* MgSn2O5 (Cmc21, no. 36), neutral V_Sn center (site 2 of 2), 32-atom supercell, elemental reference states: r2SCAN meta-GGA defect formation energy 8.43 eV
* PtNi3Al6 (P3m1, no. 156): HSE06 hybrid DFT (remark: doubtful: it includes the strain energy of another functional's geometry) ΔE_f -0.79 eV/atom
* WTiC2 (10-10) surface (P31m, no. 157), film 14.8 angstroms in thickness: TM (remark: doubtful: it includes the strain energy of another functional's geometry) E_surf 1.91 J m⁻²
* V3TaNb2C6 (P-1, no. 2), W_Nb center, 1 out of 4: r2SCAN+SOC (remark: doubtful: it includes the strain energy of another functional's geometry) substitution energy E_sub 1.55 eV
* Ta3MoN4 (P2/m): MACE-MPA-0 (machine-learned potential) polycrystalline shear modulus in the Voigt-Reuss-Hill approximation 162.1 GPa, VRH-averaged elastic modulus E 428.2 GPa, Poisson's ratio ν_H in the Hill approximation 0.321, polycrystalline longitudinal sound velocity 6.760 km s⁻¹, polycrystalline transverse sound velocity 3.473 km s⁻¹, Debye temperature (elastic) 525.0 K
* Zn5S2SeTe2 (Cm, no. 8), I_S center (site 1 of 2), 1 out of 6: PET-MAD-S 1.6+D3(BJ) (machine-learned potential) substitution energy E_sub 1.28 eV
* Hg3STe2 (Cmc21), (010) surface, 11.5 Å film: TASK calculated minimum vertical band gap 1.004 eV
* TiWN2 (11-20) surface (P3m1, no. 156), film 6.1 angstroms in thickness: optB88-vdW workfunction 3.94 eV
* Sc2CoAl4Ge2 (I4/mmm), (100) surface, 4.0 Å film: r2SCAN meta-GGA near-Fermi-level density of states (DOS, window half-width ≈ 0.2 eV) 0.666 states/eV per atom
* trirutile Ta2VO6, Se_O center (site 2 of 2), 1 out of 24: HISS (remark: not the ground state) calculated width of the largest electronic gap close to E_F 1.963 eV, calculated energy separation between the highest filled and lowest empty states 1.963 eV, net magnetic moment of the simulation cell (spin only) 12 Bohr magnetons, max. atomic spin moment m_s 2.410 Bohr magnetons
* Mg4Zr5 (I4/mmm), (100) surface, 4.7 Å film: HSE12s near-Fermi-level density of states (DOS, window half-width ≈ 0.2 eV) 0.816 states/eV per atom
* TaCuGe2 (P4/nmm, no. 129), neutral Ge_Cu center, 32 atoms/cell: DFT (PBEsol) near-Fermi-level density of states (DOS, window half-width ≈ 0.4 eV) 0.350 states/eV per atom